{"formula": "amorphous HfO2-La2O3-ZrO2 (molar ratio 69.7:12.4:18)", "xc": "r2SCAN+rVV10", "remark": "a learned potential made the glass", "density ρ [g/cm3]": 8.000, "Young's modulus of elasticity [GPa]": 123, "⟨CN_cation⟩": 6.47, "mean bond length ⟨d⟩ [angstrom]": 2.201, "formation energy [eV per atom]": -3.74}
{"formula": "amorphous SnO2-ZnO-In2O3 (38.9 mol% ZnO and 14.3 mol% In2O3, balance SnO2)", "xc": "r²SCAN", "remark": "a learned potential made the glass", "dielectric constant κ (static)": 16.1}